DFT results

We ran r²SCAN on silver zinc fluoride (Ag₂ZnF₈) (space group P2₁/c, No. 14) (remark: without LO-TO splitting) and found that its highest-frequency Γ mode without LO–TO splitting is 628 cm-1.
When calcium indium phosphide (CaIn₂P₂) (space group P6₃/mmc, No. 194) is calculated with r²SCAN (remark: without LO-TO splitting), the highest-frequency Γ mode without LO–TO splitting is 304 cm-1.
We ran r²SCAN on CuMg2AlSe4 (space group I-42m) (remark: without LO-TO splitting) and found that its highest-frequency Γ mode without LO–TO splitting is 349 cm-1.
We ran r²SCAN on SrAgGaF6 (space group P-31c) (remark: has imaginary modes; without LO-TO splitting) and found that its highest-frequency Γ mode without LO–TO splitting is 527 cm-1.
When Co(H₃PO₄)₂(H₂PO₄)₂ (space group P1̄, No. 2) is calculated with r2SCAN+U+rVV10 (remark: without LO-TO splitting), the highest-frequency Γ mode without LO–TO splitting is 3448 cm-1.
We ran r²SCAN on BaIrIn₄ intermetallic (space group Pmma, No. 51) (remark: without LO-TO splitting) and found that its highest-frequency Γ mode without LO–TO splitting is 231 cm-1.
When rubidium yttrium oxide (RbYO₂) (space group R3̄m, No. 166) is calculated with r²SCAN (remark: without LO-TO splitting), the highest-frequency Γ mode without LO–TO splitting is 476 cm-1.
We ran r2SCAN+U on MgMn5O8 (space group I-4m2) (remark: without LO-TO splitting) and found that its highest-frequency Γ mode without LO–TO splitting is 656 cm-1.
When niobium molybdenum oxide (Nb₂MoO₈) (space group P1, No. 1) is calculated with r²SCAN (remark: without LO-TO splitting), the highest-frequency Γ mode without LO–TO splitting is 957 cm-1.
We ran r2SCAN+U on strontium iron iridium oxide (Sr₆FeIr₂O₁₂) (space group C2/m, No. 12) (remark: without LO-TO splitting) and found that its highest-frequency Γ mode without LO–TO splitting is 773 cm-1.
We ran r²SCAN on Nb₂Si₂O₈(SO₄) (space group Cc, No. 9) (remark: without LO-TO splitting) and found that its highest-frequency Γ mode without LO–TO splitting is 1253 cm-1.
We ran r²SCAN on RbNdP4O12 (space group C2/c) (remark: without LO-TO splitting) and found that its highest-frequency Γ mode without LO–TO splitting is 1350 cm-1.